First-principles data

WC gives Au₂Cd₂La (No. 69) a density of states within about 0.4 eV of the Fermi energy of 0.522 states/eV per atom. WC gives As₂GaIn (No. 65) an energy of mixing ΔE_mix (reference states: InAs and GaAs, both in space group P42/mnm) of 10.32 meV/atom. r²SCAN gives Ge₂InO₇Sc (No. 5) a lowest zone-centre optic mode frequency (negative when imaginary) of 60.95 1/cm, a ⟨ε_∞⟩ of 3.583 and a long-wavelength refractive index n_∞ averaged over polarisation directions of 1.893. r²SCAN predicts that Cd5Se4Te (R3m) (remark: without LO-TO splitting) has a maximum zone-center phonon frequency (no LO-TO splitting) of 196 1/cm.